Computed values

BaAg₂MnBr₈ [P-1, triclinic] / r2SCAN+U+rVV10 / single-layer total magnetization: 5 μB per formula unit / monolayer thickness t (top to bottom atomic plane): 3.40 Å / interlayer distance in the bulk crystal: 5.87 Å / shortest distance between atoms in adjacent layers: 3.54 Å
Bi₂TeO₆ [P2₁/c, monoclinic], tellurium-on-bismuth antisite / HSE06 hybrid DFT / (-1/+1) charge transition level above the VBM: 3.57 eV / (-1/+1) charge transition level below the CBM: 1.35 eV